Computed values

PBEsol gives Bi3SbSi2O10 (P1) (remark: doubtful) a mean Sb–neighbor distance (6 nearest neighbors) of 2.319 Å. r2SCAN predicts that Sr2Ru4Si2AsP (Amm2) (ε_[010] = -2%, uniaxial) has a unit-cell parameter a of 5.923 Å, a b of 5.793 Å, a c-axis lattice parameter of 10.63 Å, a theoretical density of 6.753 g/cc, a mean nearest-neighbor separation of 2.512 Å and a shortest P–X distance (X in the first shell) of 2.301 Å. AK13 gives Au8SF6 (R-3) (remark: doubtful) an orientationally averaged electronic relative permittivity εr,∞ of 8.454 and a direction-averaged n(0) of 2.908. PBEsol gives Ba2SnPbO6 (C2/m) (remark: doubtful) a hole conductivity effective mass (directional harmonic mean) of 1.608 m_e. HSE06 predicts that TiSiC2 (P63mc) (-3% biaxial strain in the (10-10) plane) has a calculated direct band gap of 1.654 eV. r2SCAN predicts that thallium hexafluorophosphate (R-3m) (+0.8% (0001) biaxial strain) (remark: doubtful: two programs disagree under PBEsol) has a unit-cell parameter a of 7.482 Å, a shortest Tl–X distance (X in the first shell) of 3.015 Å and a longest Tl bond length in the first coordination shell of 3.049 Å. r2SCAN+D3(BJ) gives PtTe (R-3m) (uniaxially strained by +2.4% along [1-100], zero transverse strain) a N(E) within ~0.2 eV of EF of 0.445 states/eV per atom, an avg. Fermi velocity vF of 8.117 10⁵ m/s, a ΔE vs. the undeformed cell of 5.696 meV atom⁻¹ and a uniaxial tensile stress (negative in compression) of 3.245 GPa. r2SCAN+D3(BJ) gives NbTiMoS6 (P3m1) a mean atomic volume of 18.7 A^3/atom.